the product complex of the gas-phase protolysis IrF6 + HN(CH3)2 → Ir(N(CH3)2)F5 + HF (quartet spin state) was studied in ωB97X-D3(BJ), where its H-F bond distance (bond that forms during the reaction) equals 0.95 angstrom and its Mayer bond order of the new H–F bond made by the reaction equals 0.89.
Within ωB97X-D3(BJ), the gas-phase reaction HF + Si(OCH3)(OSiH3)3 → Si(OH)(OSiH3)3 + CH3F (second reactant: a molecular model of a methoxy group; surface modeled: silica) is found to have a first reactant's reacting H–F bond length of 0.93 angstrom, a H-F Mayer BO (reacting bond, reactant 1) of 0.97, an internuclear distance of the reacting C–O bond in the second reactant of 1.42 angstrom, a Mayer bond order of the second reactant's reacting carbon–oxygen bond of 0.87 and a C Hirshfeld charge (reactant 2) of -0.02 e.
Within ωB97X-D3(BJ), the gas-phase reaction HF + Si(OH)(OSiH3)3 → H2O + SiF(OSiH3)3 (second reactant: a molecular model of a lone silanol; surface modeled: silica) is found to have a first reactant's reacting H–F bond length of 0.93 angstrom, a H-F Mayer BO (reacting bond, reactant 1) of 0.97, an internuclear distance of the reacting Si–O bond in the second reactant of 1.63 angstrom, a Mayer bond order of the second reactant's reacting silicon–oxygen bond of 1.34 and a Hirshfeld atomic charge of Si at the reaction center in reactant 2 of 0.61 e.